We ran r²SCAN-L on a neutral Mo antisite on the Zr site in MoRhZr2 (Fm-3m) (32-atom cell) (remark: doubtful) and found that its average DOS within approximately ±0.4 eV of the Fermi level is 0.723 states/eV per atom.
We ran r²SCAN+rVV10 on Nb3Ru8TaTi4 (R-3m) and found that its average DOS within approximately ±0.4 eV of the Fermi level is 1.076 states/eV per atom.